Crystal & System & Theory & Remark & log10 of the net rate per site in s⁻¹ at 150 °C, ignoring competing reactions & log10 of the net rate per site in s⁻¹ at 250 °C, ignoring competing reactions & log10 of the net rate per site in s⁻¹ at 350 °C, ignoring competing reactions & log10 of the net rate per site in s⁻¹ at 450 °C, ignoring competing reactions \\
\hline
dried a-SiO2 with strained, exposed Si sites and 1.4 free OH/nm² & reaction AsH3 → AsH2* + H* (opening one of the surface's Si-O bonds), 1.45 nm² surface unit cell, gas-phase pressure of 10 Pa & transition-state theory on rev-vdW-DF2//r2SCAN+rVV10 & this method missed its lab check on sticking probabilities; one patch of a glass that a learned potential made; the product can fall back, so it assumes a further step that takes 1 s; the slab has a lower form; with estimated vibrations & -9.6 & -7.8 & -7.8 & -8.2 \\